| compound | symmetry | system | functional | remark | result |
|---|---|---|---|---|---|
| HfZrO4 | Pc | W on Hf's site next to a vacancy of O, polar orthorhombic phase, Hf and Zr in alternate (001) planes, charge -2, on the O site with 2 Zr at 2.04 to 2.16 Å and 1 Hf at 2.13 Å, atom: W with 5 O at 2.04 to 2.36 Å and 1 Zr at 2.70 Å, part of the defect | r2SCAN ΔSCF | such values missed their lab check, which had only other elements | W 4f core-level binding energy shift relative to substitutional W on the Hf site in charge state +2 -5.38 eV; initial-state term of ΔE$_{B}$(W 4f) (reference: W on the Hf site, defect charge +2) -4.88 eV; final-state relaxation contribution to the W 4f BE shift (reference: W on the Hf sublattice at charge +2) -0.50 eV |
| orthorhombic Hf$_{0.5}$Zr$_{0.5}$O$_{2}$ sandwiched between W(001) electrodes | - | W atom (bonded to 1 F at 2.20 Å and 7 W at 2.60 to 3.28 Å; bonded to the added F; in the electrode's outer plane that the polarization points towards) at F on O's site (2.1 Å into the orthorhombic Hf0.5Zr0.5O2 from the electrode's outer plane that the polarization points towards) in a stack | PBEsol ΔSCF on r2SCAN geometries | atoms' shifts narrowly missed their lab check; one small model of the interface | W 4f chemical shift relative to the same atom in the absence of the defect -0.10 eV; W 4f initial-state shift referenced to the same atom without the defect -0.09 eV; contribution of final-state screening to the tungsten 4f XPS shift compared with the same atom without the defect -0.01 eV |